First-principles data

1. monoclinic HfO2 (P21/c), Si on Hf's site next to a vacancy of O, charge +2, at a 3-fold site of O and a 4-fold site of O, C1 symmetry: RPBE at r²SCAN's lattice mean distance from Si to 4 O neighbours (for the defect's Si) 1.697 Å
2. InGaZnO$_4$ (No. 10), Li on the Zn site paired with Si on the Ga site, Ga and Zn ordered in rows, charge 0, C1 symmetry: r2SCAN meta-GGA mean distance from Si to 4 O neighbours (for the defect's Si) 1.659 Å, net spin moment 0 μB
3. baddeleyite (ZrO$_2$), Nb on the Zr site paired with Si on the Zr site, charge -1, C1 symmetry: HSE06 at r²SCAN's lattice mean distance from Si to 4 O neighbours (for the defect's Si) 1.668 Å